With PET-OMat-S (machine-learned potential), we obtain for lithium beryllium nitride (LiBeN) (P2<sub>1</sub>/c) an energy of formation of -0.9 eV per atom.
With DFT (r2SCAN), we obtain for the Mn-Fe compound Mn<sub>3</sub>Fe<sub>4</sub> (C2/m) (remark: doubtful) an energy of formation of 0.1 eV per atom.